{"formula": "clean (111) surface of aluminum", "case": "Pt atom (in C8H13Pt; bonded to 7 C, and to Al of the surface) of the adsorbed product of the step Pt(MeCp)Me3 → Pt(MeCp)Me2* + Me*, areal coverage of 0.91 per square nanometer", "xc": "PBEsol ΔSCF on r²SCAN+rVV10 geometries", "remark": "not checked against measurements; the product may have lower forms; less sure for a transition metal in a compound", "core-level Pt 4f7/2 binding-energy shift (relative to Pt bonded to 8 C in gaseous Pt(MeCp)Me3, after adding the adsorbate-free surface's work function) [eV]": -2.01}